Simulation summary

At the r2SCAN molecular dynamics level, the recoil ejection of F from the surface of rearranged form of amorphous HfO2 with F (kick along the outward normal to the F atom, which has 2 F-Hf bonds to the surface and lies 1.66 Å below the highest atom, 1.19 nm² cell at 0 K, one trajectory after a recoil of 10.02 eV) (remark: a learned potential made the glass) shows a greatest force pulling the F back of 4.32 eV/Å, a rise of the F at the greatest force of 0.98 Å, an angle of its flight from the normal (as the F comes clear) of 9 degrees, a kinetic energy of its lateral motion (as the F comes clear) of 0.04 eV, a kinetic energy of the slab (as the F comes clear) of 0.97 eV and a largest displacement in the slab (as the F comes clear) of 1.06 Å. At the HSE06 ΔSCF on r2SCAN+rVV10 geometries level, a Cl atom (bonded to In; one of 3 alike) of intact adsorbed InCl3 on α-cristobalite SiO2(101) with 2.4 OSiMe3 and 2.4 OH per nm² (coverage 0.61 per nm²) (remark: not checked against measurements; one of several forms of this termination) shows a core-level Cl 2p3/2 binding-energy shift (relative to Cl bonded to In in gaseous InCl3) of -1.93 eV.